compound & symmetry & case & method & remark & result \\
\hline
4H-CSi & - & Cl dopant on a C site adjacent to O at an interstitial site (Cl$_{C}$–O$_{i}$), 4H polytype, quasi-cubic carbon site, 0 charge state, spin-1/2, approximately Cs symmetry & r2SCAN on HSE06 geometries & - & total spin population on the C atoms 0.29 electrons; total spin population on the Cl atoms 0.02 electrons; total spin population on the O atoms 0.00 electrons; total spin population on the Si atoms 0.69 electrons \\
zinc-blende SiGe & F-43m & C on Si's site next to a vacancy of Si, an ordered alloy, charge -1, spin 1/2, about Cs symmetry & DD-PBE0 on HSE06 geometries & the ground state is unsure; may be spin-contaminated & total spin population on the C atoms -0.01 electrons; total spin population on the Ge atoms 0.63 electrons; total spin population on the Si atoms 0.38 electrons \\
diamond cubic Si & - & substitutional In adjacent to C at an interstitial site (In$_{Si}$–C$_{i}$), 0 charge state, S = 1/2, symmetry close to Cs & r2SCAN on HSE06 geometries & sensitive to the k-mesh & total spin population on the C atoms 0.53 electrons; total spin population on the In atoms 0.00 electrons; total spin population on the Si atoms 0.47 electrons \\
alpha-quartz O$_2$Si & - & C dopant on an O site adjacent to a Ga dopant on a Si site (CO–GaSi), -1 charge state, S = 1, near-C1 symmetry & HSE06 & - & total spin population on the C atoms 1.70 electrons; total spin population on the Ga atoms 0.03 electrons; total spin population on the O atoms 0.19 electrons; total spin population on the Si atoms 0.08 electrons \\
monoclinic HfO$_2$ & - & C dopant on an O site adjacent to a Si dopant on a Hf site (CO–SiHf), net charge +3, electron spin 1/2, host O site with 3 bonds to Hf averaging 2.08 Å, symmetry close to C1 & DD-PBE0 on HSE06 geometries & - & total spin population on the C atoms 0.56 electrons; total spin population on the Hf atoms 0.11 electrons; total spin population on the O atoms 0.30 electrons; total spin population on the Si atoms 0.03 electrons \\
beta-N$_4$Si$_3$ & - & C at an interstitial site (C$_{i}$), net charge 0, S = 1 spin state, roughly Cs-symmetric & PBEsol on HSE06 geometries & - & total spin population on the C atoms 0.14 electrons; total spin population on the N atoms 1.64 electrons; total spin population on the Si atoms 0.22 electrons \\
monoclinic O$_2$Zr & - & C dopant on an O site adjacent to a missing O atom (CO–VO), S = 1/2 center of charge +1 and roughly C1 symmetry, on one O site coordinated by 4 Zr at 2.21 Å on average and another by 3 Zr at 2.09 Å on average & PBEsol on HSE06 geometries & this charge is never the stable one & total spin population on the C atoms 0.62 electrons; total spin population on the O atoms 0.25 electrons; total spin population on the Zr atoms 0.12 electrons \\
C & No. 227 & substitutional F (FC), q = +2, S = 1/2, approximately C_3v symmetry & PBEsol on HSE06 geometries & - & total spin population on the C atoms 0.94 electrons; total spin population on the F atoms 0.06 electrons \\
wurtzite OZn & No. 186 & C dopant on an O site (CO), -1 charge state, S = 1/2, symmetry close to C1 & r2SCAN on HSE06 geometries & - & total spin population on the C atoms 0.59 electrons; total spin population on the O atoms 0.18 electrons; total spin population on the Zn atoms 0.23 electrons \\
β-Ga2O3 & C2/m & C on O's site next to C on O's site, charge -1, spin 1/2, on the O site with 3 Ga at a mean 1.87 Å and the O site with 3 Ga at a mean 1.87 Å, about C2h symmetry & HSE06 & - & total spin population on the C atoms 0.57 electrons; total spin population on the Ga atoms 0.28 electrons; total spin population on the O atoms 0.15 electrons \\
rock-salt MgO & - & C dopant on an O site (CO), +3 charge state, S = 1/2, symmetry close to Cs & HSE06 & this charge is never the stable one & total spin population on the C atoms 0.62 electrons; total spin population on the Mg atoms 0.10 electrons; total spin population on the O atoms 0.28 electrons \\
sinoite (N$_2$OSi$_2$) & - & C dopant on a N site adjacent to a missing N atom (CN–VN), -1 charge state, S = 1/2, symmetry close to C1 & HSE06 & - & total spin population on the C atoms 0.00 electrons; total spin population on the N atoms 0.20 electrons; total spin population on the O atoms 0.07 electrons; total spin population on the Si atoms 0.74 electrons \\
tetragonal rutile O$_2$Sn & - & C dopant on an O site (CO), spin-1/2 center with charge -1 and roughly C_2v symmetry & PBEsol on HSE06 geometries & - & total spin population on the C atoms 0.84 electrons; total spin population on the O atoms 0.14 electrons; total spin population on the Sn atoms 0.01 electrons \\